According to PBE, tetragonal Pb3ZrPtSe7 in I4mm has a density of states within about 0.4 eV of the Fermi energy of 0.331 states/eV per atom. At the LDA level, MoB2 in P6/mmm (on the lattice of MnB2) shows a density of states within about 0.4 eV of the Fermi energy of 0.394 states/eV per atom. At the PBEsol level, RuV2NbO8 in Cmmm shows a density of states within about 0.4 eV of the Fermi energy of 0.409 states/eV per atom, a spin polarization near E_F of 6.92 % and a max. atomic spin moment m_s of 0.265 μ_B. At the MS2 level, trigonal Si3C2Ge in P3m1 (at 1.5 gigapascals) shows a density of states within about 0.4 eV of the Fermi energy of 0.223 states/eV per atom. According to PBE, PtNi7Ge7Si in Cm (+1.6% biaxial strain in the (001) plane) has a density of states within about 0.4 eV of the Fermi energy of 0.328 states/eV per atom. At the PBEsol level, TaNbN2 in P321 (-0.75% uniaxial strain along [1-100]) shows a density of states within about 0.4 eV of the Fermi energy of 0.121 states/eV per atom, an elastic strain energy of 0.905 meV atom⁻¹ and a stress along the uniaxial loading direction (positive for tension) of -3.277 GPa. According to PBEsol, monoclinic Al3B3N5Sb in Cm has a density of states within about 0.4 eV of the Fermi energy of 0.122 states/eV per atom. At the PBE level, Pt4Ni2CuAgAl8 in Imm2 (+3% biaxial strain in the (001) plane) shows a density of states within about 0.4 eV of the Fermi energy of 0.303 states/eV per atom and a mean biaxial stress (tension positive) of 3.631 GPa.